First-principles data

slab model of the orthorhombic Pca21 HfO2 (001) surface (free-standing, 6 cation layers), polar along c, F⁻ addition (positive face) paired with O-to-F exchange (negative face), 1 of each per cell, in-plane area 26 Å²
functional: HSE06 on r2SCAN+rVV10 geometries
remark: not checked against measurements; the k-mesh can miss a band edge
electron affinity (from the bulk band edge, polarization's positive face): 1.36 eV
electron affinity (from the bulk band edge, polarization's negative face): 2.30 eV